Simulation summary

| Formula | Symmetry | Functional | Remark | Excess enthalpy over a mechanical mixture of F-43m Cu5O8 and F-43m Pd5O8 [meV per atom] |
|---|---|---|---|---|
| Pd3Cu2O8 | Imm2, orthorhombic | WC | doubtful: it includes the strain energy of another functional's geometry | -54.67 |